DFT results

TiIrSi (space group Pnma, No. 62) was studied in DFT-r2SCAN, where its unit-cell edge length a equals 6.258 Å, its b-axis lattice constant equals 3.851 Å and its lattice parameter c equals 7.199 Å. SrPb<sub>4</sub>Se<sub>5</sub> (space group Immm, No. 71) was studied in DFT-r2SCAN, where its unit-cell edge length a equals 4.387 Å, its b-axis lattice constant equals 6.197 Å, its lattice parameter c equals 21.95 Å, its mass per unit volume equals 7.299 g/cm^3, its average nearest-neighbor distance equals 3.094 Å and its shortest nearest-neighbor distance equals 3.088 Å. SnPt<sub>4</sub>Se<sub>10</sub> (space group P-3m1, No. 164) was studied in r²SCAN+D3(BJ), where its unit-cell edge length a equals 3.745 Å and its lattice parameter c equals 27.22 Å. Within DFT-r2SCAN, TaNbO<sub>5</sub> (space group P2<sub>1</sub>/m, No. 11) is found to have a unit-cell edge length a of 3.918 Å, a b-axis lattice constant of 3.832 Å, a lattice parameter c of 12.99 Å and a cell angle beta (conventional cell) of 90.07 °. MgSeO<sub>4</sub> (space group Pnma, No. 62) was studied in DFT-HSE06, where its unit-cell edge length a equals 9.026 Å, its b-axis lattice constant equals 6.777 Å and its lattice parameter c equals 4.948 Å. Li3Tl2Br5 (space group C2/m) was studied in DFT-r2SCAN, where its unit-cell edge length a equals 14.62 Å, its b-axis lattice constant equals 4.220 Å and its lattice parameter c equals 10.16 Å. Mg substituting for Co in Co2AlSi2 (space group P-3m1) (1 in 12) was studied in DFT-r2SCAN, where its unit-cell edge length a equals 3.950 Å, its lattice parameter c equals 4.613 Å, its average distance from the dopant site to its 11 nearest neighbors equals 2.616 Å and its ΔV<sub>atom</sub>/V<sub>atom</sub> equals 3.590 %. CsGaS3 (space group P21/c) was studied in DFT-r2SCAN, where its unit-cell edge length a equals 7.661 Å, its b-axis lattice constant equals 12.63 Å and its lattice parameter c equals 6.469 Å. Within DFT-r2SCAN, Zr substituting for La in La2Zn4Ga3Sn (space group C222) (1 in 6) is found to have a unit-cell edge length a of 6.096 Å, a b-axis lattice constant of 6.083 Å, a lattice parameter c of 10.72 Å, an average distance from the dopant site to its 17 nearest neighbors of 3.351 Å and a ΔV<sub>atom</sub>/V<sub>atom</sub> of -2.509 %. Within DFT-r2SCAN, Os substituting for Ru in RuSn2 (space group I4/mcm) (12.5% Os) is found to have a unit-cell edge length a of 6.384 Å, a lattice parameter c of 5.771 Å, an average distance from the dopant site to its 10 nearest neighbors of 2.812 Å and a ΔV<sub>atom</sub>/V<sub>atom</sub> of 0.166 %. ZrNbRuC (space group P-6m2) was studied in DFT-r2SCAN, where its unit-cell edge length a equals 3.144 Å and its lattice parameter c equals 13.65 Å. Within DFT-PBEsol, Al<sub>2</sub>B<sub>4</sub>SbAs<sub>5</sub> (space group Cm, No. 8) is found to have a unit-cell edge length a of 13.35 Å, a b-axis lattice constant of 3.531 Å, a lattice parameter c of 9.037 Å, a mass per unit volume of 4.806 g/cm^3, an average nearest-neighbor distance of 2.155 Å and a cell angle beta (conventional cell) of 105.6 °. Ca<sub>2</sub>TeF<sub>2</sub> (space group I4/mmm, No. 139) was studied in DFT-r2SCAN, where its unit-cell edge length a equals 3.957 Å and its lattice parameter c equals 12.45 Å. Within DFT-r2SCAN, Sb replacing Te (SbTe) (next to 1 Be and 3 Zn) in Be<sub>2</sub>HgZnTe<sub>4</sub> (space group P3m1, No. 156) (1-in-16 replacement) is found to have a unit-cell edge length a of 4.193 Å, a lattice parameter c of 14.18 Å, an average distance from the dopant site to its 4 nearest neighbors of 2.510 Å and a ΔV<sub>atom</sub>/V<sub>atom</sub> of -0.522 %. Ni<sub>9</sub>CuSi<sub>2</sub> (space group P4/mmm, No. 123) was studied in DFT-PBEsol, where its unit-cell edge length a equals 3.473 Å and its lattice parameter c equals 10.39 Å. Within DFT-r2SCAN, Ga substituting for Pt in L12 CrPt3 (space group Pm-3m) (1 in 24) is found to have a unit-cell edge length a of 3.893 Å, an average distance from the dopant site to its 12 nearest neighbors of 2.731 Å and a ΔV<sub>atom</sub>/V<sub>atom</sub> of -0.051 %.